Formula & Symmetry & Theory & Remark & Mixing enthalpy with respect to Pc Ag2BiO3 and Pc Cu2BiO3 [meV atom⁻¹] \\
\hline
CuAgBiO3 & Pc & SevenNet-0 (machine-learned potential) & doubtful: the cell and its end members may not have kept one structure & 22.83 \\